Al3 As2 Ga2 N3 in Imm2 by PBEsol => incompressibility 121 GPa
In2 Sb1 Se1 in P4/mmm by PET-OMAD-S (machine-learned potential) => G_VRH 25.06 GPa, isotropic Young's modulus in the Voigt–Reuss–Hill (VRH) scheme 65.26 GPa, c11 84.10 GPa, c12 56.06 GPa, c13 23.27 GPa, c33 120.8 GPa